Computed values

According to r2SCAN+rVV10, BaSn2S5 [Pccn] has a calculated bandgap of 1.97 eV. When BaSn2S5 (orthorhombic) is measured, the band gap is 2.35 eV (single crystal, approximate value).
According to r2SCAN+rVV10, thallium hexachloroplatinate [No. 225] has a calculated bandgap of 1.67 eV.
At the r²SCAN level, lithium copper pyrophosphate (Li$_2$CuP$_2$O$_7$) [No. 15] shows a calculated bandgap of 2.02 eV.
At the r2SCAN+rVV10 level, Cu$_2$GeSTe$_3$Zn [No. 8] shows a calculated bandgap of 0.00 eV.
At the r²SCAN level, Cd$_4$HgO$_5$ [No. 12] shows a calculated bandgap of 0.00 eV.
According to r²SCAN, Er$_4$FNa$_5$O$_{16}$Si$_4$ [No. 82] (remark: 4f levels left out) has a calculated bandgap of 5.73 eV.
At the r²SCAN level, Ca3OsO6 [P21/c] shows a calculated bandgap of 0.21 eV.